{"compound": "HKSSi(201)", "space_group": "Pnma", "method": "r2SCAN+rVV10", "remark": "perhaps lowered by a distortion", "surface energy [J/m2]": 0.46}
{"compound": "GeLiMgRu(110)", "space_group": "F-43m", "method": "r2SCAN", "surface energy [J/m2]": 0.92}
{"compound": "rock-salt VH", "space_group": "Fm-3m", "system": "(210) surface", "method": "r2SCAN+rVV10", "surface energy [J/m2]": 1.99}
{"compound": "SiTiY(001)", "space_group": "P4/nmm", "method": "PBE", "surface energy [J/m2]": 0.78}
{"compound": "GaPt2(210)", "space_group": "Fm-3m", "method": "PBE", "surface energy [J/m2]": 1.23}
{"compound": "Ba3Ga2Al6", "space_group": "I4/mmm", "system": "(001) surface", "method": "PBE", "surface energy [J/m2]": 0.19}
{"compound": "CaMo6S8(01-12)", "space_group": "R-3", "method": "r2SCAN", "surface energy [J/m2]": 0.62}
{"compound": "BaAl2Ge2", "space_group": "I4/mmm", "system": "(001) surface", "method": "r2SCAN", "surface energy [J/m2]": 0.53}
{"compound": "Bi2NF3", "space_group": "C2", "system": "(100) surface", "method": "r2SCAN+rVV10", "remark": "perhaps lowered by a distortion", "surface energy [J/m2]": 0.42}
{"compound": "DyNiGe2", "space_group": "Cmcm", "system": "(111) surface, no spin", "method": "r2SCAN", "surface energy [J/m2]": 1.24}
{"compound": "Ag(111)", "space_group": "Fm-3m", "method": "r2SCAN+rVV10", "surface energy [J/m2]": 1.18, "experimental value": "Ag (Fm-3m): mean surface energy 1.14 J/m² (crystal-vapour)"}
{"compound": "Hf2CS MAX phase", "space_group": "P63/mmc", "system": "(0001) surface", "method": "r2SCAN", "surface energy [J/m2]": 1.63}
{"compound": "HfHg", "space_group": "P4/mmm", "system": "(110) surface", "method": "r2SCAN+rVV10", "surface energy [J/m2]": 1.66}
{"compound": "L12 Pt3Sc(221)", "space_group": "Pm-3m", "method": "PBE", "surface energy [J/m2]": 1.94}
{"compound": "tetragonal Si2W(110)", "space_group": "I4/mmm", "method": "r2SCAN", "surface energy [J/m2]": 2.44}
{"compound": "Mg3O5Ti2(10-10)", "space_group": "P-3m1", "method": "r2SCAN", "surface energy [J/m2]": 1.70}